formula & case & method & remark & result \\
\hline
[CoCl$_{5}$(OH)]³⁻ in aqueous solution & geometry: octahedral, multiplicity: 1 & B3LYP-D4/C-PCM with no outer waters & a closed shell was kept, though an open one is lower & d$_{min}$(Co–Cl) 2.334 angstrom; maximum bond length r$_{max}$(Co–Cl) 2.371 angstrom; bond length R(Co–OH) 1.911 angstrom \\
[CoCl$_{3}$(OH)(H$_{2}$O)$_{2}$]⁻ in aqueous solution & geometry: octahedral, multiplicity: 1 & B3LYP-D4/C-PCM with no outer waters & a closed shell was kept, though an open one is lower & d$_{min}$(Co–Cl) 2.254 angstrom; maximum bond length r$_{max}$(Co–Cl) 2.323 angstrom; bond length R(Co–OH) 1.881 angstrom; Co–O$_{w}$ bond distance 2.000 angstrom \\